Calculated properties

SeSr3Te2 (#187), neutral selenium-site vacancy, 24-atom supercell, elemental reference states
functional: r2SCAN
E_f: 5.19 eV

GaMgO4Sc (#74), neutral oxygen-site vacancy (next to 2 Ga, 1 Mg and 1 Sc), 28-atom supercell, elemental reference states
functional: PBEsol
E_f: 5.54 eV

CGe3Si4 (#215), neutral germanium-site vacancy, 32-atom supercell, elemental reference states
functional: LDA
remark: doubtful: it includes the strain energy of another functional's geometry
E_f: 2.80 eV

rhombohedral AlBiO3 (#161), neutral antisite aluminum on the bismuth sublattice, 40-atom supercell, elemental reference states
functional: PBEsol
E_f: -2.09 eV

AsNa6PS8 (#81), neutral antisite arsenic on the sulfur sublattice (next to 1 P), 32-atom supercell, elemental reference states
functional: PBEsol
E_f: 2.46 eV

LuNbO4 (#13), neutral lutetium-site vacancy, 24-atom supercell, elemental reference states
functional: PBEsol
E_f: 14.33 eV

Al3O6Sc (#164), neutral antisite scandium on the aluminum sublattice (5-fold site), 40-atom supercell, elemental reference states
functional: SCAN
remark: doubtful: it includes the strain energy of another functional's geometry
E_f: 0.05 eV

tetragonal BaO3Ti (#99), neutral barium-site vacancy, 30-atom supercell, elemental reference states
functional: vdW-DF
remark: doubtful: it includes the strain energy of another functional's geometry
E_f: 8.94 eV